DFT results

Calculations on a T-phase (P42/nmc) ZrO₂ (101) film with 6 layers of metal ions and vacuum on both sides (1 Nb replacing Zr plus 1 N replacing O per 45 Å² cell, dopants in the surface cation layer, no adsorbates, indices w.r.t. the 3.6 × 3.6 × 5.2 Å cell) with r²SCAN+rVV10 (remark: not checked against measurements) yield a d_min(Nb–N) of 1.95 Å and a mean change in the vectors of bonds distant from the dopant sites of 0.01 Å.